Calculated properties

Calculations on Cl(O) in Cs3 F3 Mo1 O3 [R3, no. 146] (1/9 substitution) with DFT-PBEsol yield a total magnetic moment per cell of 1 Bohr magnetons.